DFT results

Crystal; Symmetry; Theory; Bulk elastic modulus [GPa]
La₄Ru₄AlGa intermetallic; C2; r2SCAN; 84